Simulation summary

## Rb$_{2}$NaP [P6$_{3}$/mmc, #194]
r2SCAN results
a-axis length: 5.302 Å
lattice parameter c: 11.13 Å

## In$_{2}$Ga$_{3}$As$_{3}$Sb$_{2}$(100) surface [Imm2, #44], t$_{film}$ = 4.2 Å
HSE06 results
remark: doubtful: it includes the strain energy of another functional's geometry
specific surface energy: 0.39 J m⁻²

## antiperovskite Co$_{3}$PdN, neutral Co on the Pd site (Co$_\text{Pd}$), 35-atom simulation cell
PBEsol+DMFT results
largest lasting magnetic moment of any d shell in the paramagnetic regime: 1.776 μB
largest instantaneous d-shell magnetic moment: 1.952 μB

## Rb$_{2}$NbO$_{3}$F, slab model of the (100) surface, approximately 10 Å thick
PBEsol results
conduction band minimum below the vacuum level: 3.24 eV

## γ′-TaCo$_{3}$, Sr-for-Ta substitution (Sr$_\text{Ta}$), 1 of 8 replaced
PBEsol+DMFT results
largest lasting magnetic moment of any d shell in the paramagnetic regime: 0.261 μB
largest instantaneous d-shell magnetic moment: 1.454 μB

## Sc$_{6}$Cu$_{5}$Zn(010) surface [Cmmm, #65], t$_{film}$ = 6.8 Å
r²SCAN+D3(BJ) results
remark: doubtful
average DOS within approximately ±0.2 eV of the Fermi level: 0.850 states/eV per atom

## Ba4Ta2O9 [P63/m], Br substituting for O (4-fold site), 1 in 18
vdW-DF2 results
total magnetic moment per cell: 1 μB

## TiIrGe [P-62c, #190], neutral missing Ir atom (v$_\text{Ir}$) (10-fold site), 36-atom simulation cell
PBEsol results
average DOS within approximately ±0.4 eV of the Fermi level: 0.490 states/eV per atom

## Mg$_{2}$Hg$_{4}$S$_{2}$TeSe$_{3}$ [Cm, #8]
LDA results
remark: doubtful: it includes the strain energy of another functional's geometry
formation energy from the elements: -0.61 eV/atom

## Hf$_{2}$WAl$_{3}$ [R-3m, #166], Si-for-Al substitution (Si$_\text{Al}$), 1 of 12 replaced
LDA results
average DOS within approximately ±0.4 eV of the Fermi level: 0.644 states/eV per atom

## Ti$_{4}$Co$_{7}$Ge$_{6}$ [Im-3m, #229], Bi-for-Ge substitution (Bi$_\text{Ge}$), 1 of 12 replaced
HSEsol results
average DOS within approximately ±0.4 eV of the Fermi level: 0.539 states/eV per atom

## CuNiAl$_{12}$ [R-3, #148]
LDA results
calculated energy band gap: 0.00 eV

## In4P3Sb [R3m]
r²SCAN+D3(BJ)+SOC results
volume per atom: 27.5 Å³ per atom

## InAl$_{3}$P$_{3}$As(010) surface [Cm, #8], t$_{film}$ = 4.0 Å
LDA results
calculated minimum vertical band gap: 2.183 eV

## Cd$_{3}$SnPb$_{2}$As$_{3}$Sb$_{3}$ [Cm, #8]
PBEsol results
formation energy from the elements: 0.06 eV/atom

## IrCo$_{2}$Pt(11-20) surface [R-3m, #166], t$_{film}$ = 4.0 Å
PBEsol results
specific surface energy: 2.73 J m⁻²